DFT results

| crystal | space group | case | method | remark | A_iso(¹⁷⁷Hf) [MHz] | axial part (A∥ − A_iso)/2 of the ¹⁷⁷Hf hyperfine tensor [MHz] |
|---|---|---|---|---|---|---|
| o-hafnium oxide | Pca21 | N-on-O substitution complexed with a N-on-O substitution (N(O)–N(O)), charge +3, spin 1/2, on the O site with 3 Hf at a mean 2.10 Å and the O site with 4 Hf at a mean 2.18 Å, about C1 symmetry, nucleus: Hf with 6 O at 1.96 to 2.35 Å and 2 N at 2.21 to 2.70 Å, 2.7 Å from the atom with the most spin | DD-PBE0 on HSE06 geometries | the electron may be partly the host's own; the isotropic part lacks core polarization | 68.1 | 6.95 |